LaYO2Te (P4/nmm) (temperature: 300) was studied in r2SCAN+rVV10, where its Γ_4ph/Γ_total of heat-carrying phonons at room temperature (r2SCAN, BTE) equals 9 % and its r2SCAN BTE mean free path Λ_50 at 50% thermal conductivity accumulation at room temperature equals 12.2 nm.